Within HSE06, Hg2CdTe3 (space group Cc) is found to have a theoretical band gap of 0.48 eV.
Within r2SCAN+rVV10, orthorhombic Ca$_{2}$SnSe$_{4}$ (space group Pbam, No. 55) is found to have a theoretical band gap of 0.39 eV.
Within r2SCAN+rVV10, C16H14Cr2O4Se (space group C2/c) is found to have a theoretical band gap of 1.52 eV.
Within HSE06, monoclinic AgCuScF$_{6}$ (space group C2/c, No. 15) is found to have a theoretical band gap of 3.48 eV.
Within HSE06, BaCuO2Br (space group Cmcm) is found to have a theoretical band gap of 2.65 eV.
K2PdF6 (space group P-3m1) was studied in GW (G0W0@r2SCAN), where its theoretical band gap equals 6.24 eV.
Hf2TaB6 (space group P6/mmm) was studied in r2SCAN, where its theoretical band gap equals 0.00 eV.
trigonal DyYO$_{2}$(CN$_{2}$) (space group P3m1, No. 156) was studied in HSE06 (remark: 4f levels left out), where its theoretical band gap equals 5.19 eV.